At the DFT-r2SCAN level, Nb$_{2}$VB$_{6}$ [P6/mmm] shows a shortest B–B bond length of 1.74 Å, a distance between the nearest vanadium and boron atoms of 2.39 Å and a distance between the nearest niobium and boron atoms of 2.42 Å.
According to DFT-r2SCAN, Ag$_{6}$AuSb [P$\bar{1}$] has a theoretical energy band gap of 0.00 eV.
At the DFT-r2SCAN level, Ta$_{3}$W$_{2}$Mo$_{3}$ [Pmmm] shows a CIELAB lightness of 78, an a* value of 3, a CIE 1976 b* coordinate of -1 and a C*$_{ab}$ of 3.
According to DFT-r2SCAN, BaPdPtSn$_{2}$ [P4/nmm] has an average volume of barium atoms by Bader partitioning of 25.7 Å3, an average volume of palladium atoms by Bader partitioning of 23.1 Å3, an average volume of platinum atoms by Bader partitioning of 28.1 Å3 and an average volume of tin atoms by Bader partitioning of 22.4 Å3.
According to DFT-r2SCAN, PuHfO$_{3}$ [Pnma] has an average volume per atom of 13.5 Å³/atom.
According to r²SCAN+rVV10, C$_{7}$H$_{5}$F$_{2}$NO$_{2}$ [P2$_{1}$2$_{1}$2$_{1}$] has a mean atoms-in-molecules (AIM) charge on C of 0.38 e, a mean atoms-in-molecules (AIM) charge on H of 0.30 e, a mean atoms-in-molecules (AIM) charge on O of -1.01 e, a mean atoms-in-molecules (AIM) charge on N of -0.75 e and a mean atoms-in-molecules (AIM) charge on F of -0.69 e.
According to DFT-r2SCAN, KLuO$_{2}$ [R$\bar{3}$m] has an electric field gradient V$_{zz}$ at K of -4.76 ×10²¹ V/m², an EFG asymmetry (K) of 0.00, a magnitude of C$_{Q}$(K) of 6.94 MHz, a highest NQR transition frequency for K of 3.47 MHz, an electric field gradient V$_{zz}$ at Lu of 17.5 ×10²¹ V/m² and an EFG asymmetry (Lu) of 0.00.
According to DFT-r2SCAN, monoclinic cesium bisulfate has an average volume of cesium atoms by Bader partitioning of 36.0 Å3, an average volume of hydrogen atoms by Bader partitioning of 1.4 Å3, an average volume of sulfur atoms by Bader partitioning of 3.8 Å3 and an average volume of oxygen atoms by Bader partitioning of 18.1 Å3.
At the r²SCAN+rVV10 level, RbNa$_{2}$TlI$_{4}$ [P2/m] shows an average volume of rubidium atoms by Bader partitioning of 29.0 Å3, an average volume of sodium atoms by Bader partitioning of 10.5 Å3, an average volume of thallium atoms by Bader partitioning of 34.6 Å3 and an average volume of iodine atoms by Bader partitioning of 56.1 Å3.
According to r²SCAN+rVV10, BaSr$_{2}$ThSe$_{7}$ [Imm2] has a magnitude of C$_{Q}$(Sr) of 14.0 MHz, a highest NQR transition frequency for Sr of 2.28 MHz, an electric field gradient V$_{zz}$ at Th of -13.1 ×10²¹ V/m², an EFG asymmetry (Th) of 0.57, a magnitude of C$_{Q}$(Th) of 982 MHz and a highest NQR transition frequency for Th of 279 MHz.
According to r²SCAN+rVV10, LuAg$_{3}$Cl$_{6}$ [R$\bar{3}$] has an average volume of silver atoms by Bader partitioning of 19.8 Å3, an average volume of lutetium atoms by Bader partitioning of 13.1 Å3 and an average volume of chlorine atoms by Bader partitioning of 27.9 Å3.
At the DFT-r2SCAN level, Ni$_{5}$GeP$_{2}$ [Immm] shows a mean atoms-in-molecules (AIM) charge on Ni of 0.09 e, a mean atoms-in-molecules (AIM) charge on Ge of 0.09 e and a mean atoms-in-molecules (AIM) charge on P of -0.28 e.